According to r2SCAN+rVV10, the 119Sn Mössbauer spectrum of CuSnSb2 (I-42d) has a Sn Mössbauer isomer shift with respect to CaSnO3 or SnO2 of 2.12 mm/s, a Sn quadrupole splitting of -0.07 mm/s, an electric field gradient Vzz at Sn of 0.85 ×10²¹ V/m² and an electric field gradient asymmetry η at the tin nucleus of 0.00.
At the DFT-r2SCAN level, the 119Sn Mössbauer spectrum of YPt9Sn2 (P4/mmm) shows a Sn Mössbauer isomer shift with respect to CaSnO3 or SnO2 of 1.42 mm/s, a Sn quadrupole splitting of 0.04 mm/s, an electric field gradient Vzz at Sn of -0.44 ×10²¹ V/m² and an electric field gradient asymmetry η at the tin nucleus of 0.00.
At the DFT-r2SCAN level, the 119Sn Mössbauer spectrum of YMgInSn (Pmmm) shows a Sn Mössbauer isomer shift with respect to CaSnO3 or SnO2 of 2.05 mm/s, a Sn quadrupole splitting of -1.60 mm/s, an electric field gradient Vzz at Sn of 18.2 ×10²¹ V/m² and an electric field gradient asymmetry η at the tin nucleus of 0.60.
According to DFT-r2SCAN, the 119Sn Mössbauer resonance in SrAu2SnGe (P4/nmm, No. 129) has a Sn Mössbauer isomer shift with respect to CaSnO3 or SnO2 of 2.21 mm/s, a Sn quadrupole splitting of 0.87 mm/s, an electric field gradient Vzz at Sn of -10.5 ×10²¹ V/m² and an electric field gradient asymmetry η at the tin nucleus of 0.00.
At the DFT-r2SCAN level, the 119Sn Mössbauer resonance in HfPt9Sn2 (P4/mmm, No. 123) shows a Sn Mössbauer isomer shift with respect to CaSnO3 or SnO2 of 1.43 mm/s, a Sn quadrupole splitting of -0.11 mm/s, an electric field gradient Vzz at Sn of 1.32 ×10²¹ V/m² and an electric field gradient asymmetry η at the tin nucleus of 0.00.
According to DFT-r2SCAN, the 119Sn Mössbauer resonance in Ni9Zn2Sn (P4/mmm, No. 123) has a Sn Mössbauer isomer shift with respect to CaSnO3 or SnO2 of 1.38 mm/s, a Sn quadrupole splitting of -0.08 mm/s, an electric field gradient Vzz at Sn of 0.91 ×10²¹ V/m² and an electric field gradient asymmetry η at the tin nucleus of 0.00.
At the DFT-r2SCAN level, the 119Sn Mössbauer resonance in ScRhPtSn (F-43m, No. 216) shows a Sn Mössbauer isomer shift with respect to CaSnO3 or SnO2 of 1.29 mm/s and a Sn quadrupole splitting of 0.00 mm/s.
At the DFT-r2SCAN level, the 119Sn Mössbauer resonance in Hf5Sn3Se (P63/mcm, No. 193) shows a Sn Mössbauer isomer shift with respect to CaSnO3 or SnO2 of 1.61 mm/s, a Sn quadrupole splitting of -0.93 mm/s, an electric field gradient Vzz at Sn of 11.0 ×10²¹ V/m² and an electric field gradient asymmetry η at the tin nucleus of 0.29.
According to DFT-r2SCAN, the 119Sn Mössbauer resonance in Au3GaSn (C2/m, No. 12) has a Sn Mössbauer isomer shift with respect to CaSnO3 or SnO2 of 2.30 mm/s, a Sn quadrupole splitting of 0.67 mm/s, an electric field gradient Vzz at Sn of -7.87 ×10²¹ V/m² and an electric field gradient asymmetry η at the tin nucleus of 0.43.
According to DFT-r2SCAN, the 119Sn Mössbauer resonance in Ag2SnSiS4 (Pmn21, No. 31) has a Sn Mössbauer isomer shift with respect to CaSnO3 or SnO2 of 3.62 mm/s, a Sn quadrupole splitting of 0.92 mm/s, an electric field gradient Vzz at Sn of -11.1 ×10²¹ V/m² and an electric field gradient asymmetry η at the tin nucleus of 0.00.
At the DFT-r2SCAN level, the 119Sn Mössbauer resonance in Ag5In2Sn2 (P-1, No. 2) shows a Sn Mössbauer isomer shift with respect to CaSnO3 or SnO2 of 2.46 mm/s, a Sn quadrupole splitting of 0.70 mm/s, an electric field gradient Vzz at Sn of -8.44 ×10²¹ V/m² and an electric field gradient asymmetry η at the tin nucleus of 0.12.
According to r2SCAN+rVV10, the 119Sn Mössbauer spectrum of BaHgSnS4 (Pnn2) has a Sn Mössbauer isomer shift with respect to CaSnO3 or SnO2 of 1.33 mm/s, a Sn quadrupole splitting of 0.88 mm/s, an electric field gradient Vzz at Sn of -10.1 ×10²¹ V/m² and an electric field gradient asymmetry η at the tin nucleus of 0.60.
At the DFT-r2SCAN level, the 119Sn Mössbauer resonance in Pd7SnBi2As2 (I4/mmm, No. 139) shows a Sn Mössbauer isomer shift with respect to CaSnO3 or SnO2 of 1.66 mm/s, a Sn quadrupole splitting of -0.14 mm/s, an electric field gradient Vzz at Sn of 1.73 ×10²¹ V/m² and an electric field gradient asymmetry η at the tin nucleus of 0.09.
According to r2SCAN+rVV10, the 119Sn Mössbauer resonance in Cs2SnP2 (Ibam, No. 72) has a Sn Mössbauer isomer shift with respect to CaSnO3 or SnO2 of 1.59 mm/s, a Sn quadrupole splitting of 0.17 mm/s, an electric field gradient Vzz at Sn of -2.00 ×10²¹ V/m² and an electric field gradient asymmetry η at the tin nucleus of 0.03.
At the DFT-r2SCAN level, the 119Sn Mössbauer resonance in CaIn2GaSn (Cmcm, No. 63) shows a Sn Mössbauer isomer shift with respect to CaSnO3 or SnO2 of 2.38 mm/s, a Sn quadrupole splitting of -1.23 mm/s, an electric field gradient Vzz at Sn of 13.8 ×10²¹ V/m² and an electric field gradient asymmetry η at the tin nucleus of 0.71.
At the r2SCAN+rVV10 level, the 119Sn Mössbauer resonance in Sr2GaSnSe5 (Cmc21, No. 36) shows a Sn Mössbauer isomer shift with respect to CaSnO3 or SnO2 of 2.75 mm/s, a Sn quadrupole splitting of 0.34 mm/s, an electric field gradient Vzz at Sn of -3.96 ×10²¹ V/m² and an electric field gradient asymmetry η at the tin nucleus of 0.40.
According to DFT-r2SCAN, the 119Sn Mössbauer resonance in Zr4AlSnN2 (P-6m2, No. 187) has a Sn Mössbauer isomer shift with respect to CaSnO3 or SnO2 of 1.99 mm/s, a Sn quadrupole splitting of 2.31 mm/s, an electric field gradient Vzz at Sn of -27.9 ×10²¹ V/m² and an electric field gradient asymmetry η at the tin nucleus of 0.00.
At the r2SCAN+rVV10 level, the 119Sn Mössbauer resonance in Rb2SnCl6 (Fm-3m, No. 225) shows a Sn Mössbauer isomer shift with respect to CaSnO3 or SnO2 of 0.66 mm/s and a Sn quadrupole splitting of 0.00 mm/s.
At the DFT-r2SCAN level, the 119Sn Mössbauer spectrum of NiGa2SnO6 (R3) shows a Sn Mössbauer isomer shift with respect to CaSnO3 or SnO2 of 0.25 mm/s, a Sn quadrupole splitting of -0.32 mm/s, an electric field gradient Vzz at Sn of 3.88 ×10²¹ V/m² and an electric field gradient asymmetry η at the tin nucleus of 0.00.
At the r2SCAN+rVV10 level, the 119Sn Mössbauer spectrum of La4SnBi2Se (P2/m) shows a Sn Mössbauer isomer shift with respect to CaSnO3 or SnO2 of 2.02 mm/s, a Sn quadrupole splitting of 0.16 mm/s, an electric field gradient Vzz at Sn of -1.95 ×10²¹ V/m² and an electric field gradient asymmetry η at the tin nucleus of 0.18.
At the DFT-r2SCAN level, the 119Sn Mössbauer resonance in Ca3Au4Sn2 (C2/m, No. 12) shows a Sn Mössbauer isomer shift with respect to CaSnO3 or SnO2 of 1.94 mm/s, a Sn quadrupole splitting of -1.52 mm/s, an electric field gradient Vzz at Sn of 18.2 ×10²¹ V/m² and an electric field gradient asymmetry η at the tin nucleus of 0.24.
According to r2SCAN+rVV10, the 119Sn Mössbauer resonance in Ag2Sn2Te3 (P21/c, No. 14) has a Sn Mössbauer isomer shift with respect to CaSnO3 or SnO2 of 3.29 mm/s, a Sn quadrupole splitting of 0.65 mm/s, an electric field gradient Vzz at Sn of -6.85 ×10²¹ V/m² and an electric field gradient asymmetry η at the tin nucleus of 0.97.
According to DFT-r2SCAN, the 119Sn Mössbauer resonance in Sn2AsS (R-3m, No. 166) has a Sn Mössbauer isomer shift with respect to CaSnO3 or SnO2 of 3.07 mm/s, a Sn quadrupole splitting of -0.12 mm/s, an electric field gradient Vzz at Sn of 1.45 ×10²¹ V/m² and an electric field gradient asymmetry η at the tin nucleus of 0.00.
At the r2SCAN+rVV10 level, the 119Sn Mössbauer resonance in SnSiSe3 (P-31m, No. 162) shows a Sn Mössbauer isomer shift with respect to CaSnO3 or SnO2 of 2.96 mm/s, a Sn quadrupole splitting of -0.02 mm/s, an electric field gradient Vzz at Sn of 0.25 ×10²¹ V/m² and an electric field gradient asymmetry η at the tin nucleus of 0.00.